Within DFT (r2SCAN), oxygen vacancy (V_O) close to the interface between amorphous Al2O3 and amorphous SiO2 (0.9 Å into the amorphous SiO2 from interface 1, total charge 0, reaction: Si-Si + a free H atom → Si• + H-Si, or a bridge of H) (remark: one path at one site in one model; not checked against measurements) is found to have an energy of the transition state relative to the neutral site alone and a free H atom of -0.06 eV and an energy of the final state relative to the neutral site alone and a free H atom of -0.46 eV.